Simulation summary

Task: estimate the DFT-PBEsol result for tetragonal Ge2 Nb1 Sb2 Zr1 [P4mm].
Answer: DOS within ~0.2 eV of E_F 0.293 states/eV per atom

Task: estimate the SCAN+rVV10 result for trigonal Bi2 Hf3 P2 Zr1 [P3m1].
Answer: DOS within ~0.2 eV of E_F 0.235 states/eV per atom

Q: What does DFT-r2SCAN give for tetragonal Au1 Pd1 Zn1 [I4mm] (+0.75% biaxial strain in the (001) plane)?
A: The DOS within ~0.2 eV of E_F is 0.299 states/eV per atom, the Fermi-surface average of v_F is 8.807 10⁵ m/s, the strain energy is 0.143 meV atom⁻¹ and the mean biaxial stress (tension positive) is -0.247 GPa.

Q: What does DFT-PBEsol give for Pd6Ge2Si [P-6]?
A: The DOS within ~0.2 eV of E_F is 0.207 states/eV per atom.

Q: What does LAK give for ZrAgZn2 [P4/mmm]?
A: The DOS within ~0.2 eV of E_F is 0.564 states/eV per atom.

Q: What does DFT (LDA) give for tetragonal Ag1 Au3 Cu2 [P4/mmm] (remark: doubtful: it relaxed to a cell whose proportions differ from the given one's by over 8%)?
A: The DOS within ~0.2 eV of E_F is 0.281 states/eV per atom.

Task: estimate the DFT-r2SCAN result for orthorhombic Co1 Cu1 Pd8 [Cmmm] (at 6 GPa).
Answer: DOS within ~0.2 eV of E_F 1.045 states/eV per atom, spin polarisation near the Fermi level -56.15 % and largest single-site spin moment (m_max) 2.371 μ_B

Q: What does DFT-HSE06 give for Zr2Ge [P4/nmm]?
A: The DOS within ~0.2 eV of E_F is 0.527 states/eV per atom, the Hill shear modulus is 60.45 GPa, the Young's modulus E in the Hill approximation is 155.6 GPa, the C11 is 162.3 GPa, the C12 is 104.0 GPa and the C13 is 73.09 GPa.

Task: estimate the DFT-PBEsol result for AgCdSn [I4mm].
Answer: DOS within ~0.2 eV of E_F 0.377 states/eV per atom, C11 90.89 GPa, C12 54.67 GPa, C13 59.11 GPa, C33 95.01 GPa and C44 -0.48 GPa

Q: What does LDA (VWN) give for rhombohedral titanium ditelluride (TiTe2) [R3m]?
A: The DOS within ~0.2 eV of E_F is 0.711 states/eV per atom and the Fermi-surface average of v_F is 2.283 10⁵ m/s.

Task: estimate the DFT-HSE06 result for orthorhombic Cu1 Rh2 Zn3 [Cmmm].
Answer: DOS within ~0.2 eV of E_F 0.125 states/eV per atom

Q: What does DFT-HSE06 give for tetragonal Ag1 Au1 Sn1 [I4mm]?
A: The DOS within ~0.2 eV of E_F is 0.252 states/eV per atom and the Fermi-surface average of v_F is 11.59 10⁵ m/s.

Task: estimate the r²SCAN+rVV10 result for tetragonal Al5 La1 Y4 [P4/mmm] (on the lattice of Y4ScAl5).
Answer: DOS within ~0.2 eV of E_F 0.300 states/eV per atom

Task: estimate the r²SCAN+SOC result for hexagonal Au2 Ta1 [P63/mmc].
Answer: DOS within ~0.2 eV of E_F 0.610 states/eV per atom

Task: estimate the BEEF-vdW result for Ti4C2GeCd [P-6m2].
Answer: DOS within ~0.2 eV of E_F 0.465 states/eV per atom

Q: What does HSE12 give for Ge7C [Amm2]?
A: The DOS within ~0.2 eV of E_F is 0.038 states/eV per atom.